| Crystal | Symmetry | Case | Theory | Remark | Result |
|---|---|---|---|---|---|
| Sr-Ca-Mg compound SrCa<sub>4</sub>Mg | P4/mmm, No. 123 | - | DFT (r2SCAN) | - | unit-cell parameter a 4.040 Å; c-axis lattice parameter 15.21 Å; crystallographic density D<sub>x</sub> 1.821 g cm⁻³; avg. NN distance r<sub>NN</sub> 3.706 Å |
| ordered Si<sub>0.5</sub>Sn<sub>0.5</sub> | P-6m2, No. 187 | at 1 gigapascals | GFN1-xTB (tight binding) | - | volume 26.9 Å³ per atom |
| SrMgNI | P-6m2 | - | DFT-PBEsol | - | second-order elastic constant C<sub>13</sub> 26.33 GPa; second-order elastic constant C<sub>33</sub> 105.8 GPa; second-order elastic constant C<sub>44</sub> 15.95 GPa; Poisson's ratio (Voigt–Reuss–Hill average) 0.316; polycrystalline longitudinal sound velocity 4.241 km/s; v<sub>t</sub> (polycrystal) 2.201 km/s |
| Ti<sub>4</sub>ZnAlN<sub>2</sub> (titanium zinc aluminum nitride) | P-6m2, No. 187 | - | DFT-PBEsol | - | electron-phonon resistivity at 300 K 41.0 μΩ cm |
| ScLiSSe | R3m, No. 160 | - | DFT (LDA) | - | volume 20.0 Å³ per atom |
| Ag3 Bi2 Ce1 | No. 164 | - | DFT-PBEsol | - | theoretical bandgap energy 0.00 eV |
| BaLa2Hg3 | P4/mmm | on the lattice of CaLa2Hg3 | DFT (r2SCAN) | without LO-TO splitting | highest optical phonon frequency at Γ 104 1/cm |
| ZnO (zinc oxide) | - | under biaxial strain of -2.4% in the (10-10) plane | r²SCAN+D4 | - | energy difference ΔE with respect to the unstrained lattice 7.577 meV atom⁻¹; mean biaxial stress (tension positive) -4.249 GPa |
| Sn2Cd3S2Te3 | C2/m | on the lattice of Sn2Ge3S2Te3 | DFT-PBEsol | - | N(E) within ~0.2 eV of E<sub>F</sub> 0.139 states/eV per atom |
| Sr-Au-Zn-In compound SrAu<sub>4</sub>ZnIn | I-4m2, No. 119 | - | GAM | - | N(E) within ~0.2 eV of E<sub>F</sub> 0.388 states/eV per atom |
| Y<sub>2</sub>Ni<sub>2</sub>GeSi | P-6m2, No. 187 | - | DFT-PBEsol | - | heat of formation -0.81 eV atom⁻¹ |
| chalcopyrite ZnSiP2 | I-42d | -2% uniaxial strain along [110] | DFT-PBEsol | - | volume 18.5 Å³ per atom |
| Hf<sub>2</sub>MoSb (hafnium molybdenum antimonide) | P4/mmm, No. 123 | - | DFT (r2SCAN) | - | electron-phonon resistivity at 300 K 31.4 μΩ cm |
| NbZrCGe | P-6m2, No. 187 | - | DFT (r2SCAN) | - | crystallographic density D<sub>x</sub> 7.264 g cm⁻³; avg. NN distance r<sub>NN</sub> 2.389 Å; unit-cell parameter a 3.289 Å; c-axis lattice parameter 13.12 Å; mean bond length between the Nb site and its 3 nearest neighbours 2.235 Å |
| Ti<sub>2</sub>NbTe<sub>2</sub> (titanium niobium telluride) | I4/mmm, No. 139 | fixed Hf<sub>2</sub>NbTe<sub>2</sub> cell | r²SCAN+D3(BJ) | - | lowest Γ-point phonon frequency excluding acoustic modes (imaginary reported as negative) 11.79 1/cm |
| Ta-Fe compound Ta<sub>5</sub>Fe | Cmmm, No. 65 | - | hybrid DFT (HSE06) | - | lowest Γ-point phonon frequency excluding acoustic modes (imaginary reported as negative) 108.8 1/cm |